crystal; space group; case; functional; remark; mean electron mass [m_e]
Mg₂GeSiP₄; I4̄; -; r2SCAN; doubtful; 0.38
C₂₈H₁₆N₂; C2/c; +2.4% shear strain between [010] and [001]; LDA; doubtful; 4.32
CsBrF₆; R3̄m; -; rSCAN; doubtful; 2.08
Bi₂Cu₃KRb₂; R3̄m; -; PBEsol; doubtful; 0.43
GaInSSe; Pmn2₁; +1% biaxial strain in the (001) plane; r2SCAN; doubtful; 0.42
HfAl2F8; C2/m; +2% biaxial strain in the (010) plane, other dimensions held; TM; doubtful; 5.31
C₆H₂₈N₆S₆Ge₂; P1̄; -; PBEsol; doubtful; 2.43
2H-CuYO₂; -; -; r2SCAN; doubtful; 0.79
Rb₂SBr₄; I4/mmm; +1.5% shear strain between [100] and [001]; PBEsol+D3; doubtful; 0.60
Sn₂GeZnO₄; Pm; -; LDA; doubtful: the gap is so narrow that the bands may be inverted; 0.35
VNbCu₂O₆; R3; -4.5% uniaxial strain along [0001]; r2SCAN; -; 2.49
MgB₄; Pnma; +2.4% biaxial strain in the (001) plane; MS-PBEl; doubtful: the gap is so narrow that the bands may be inverted; 0.45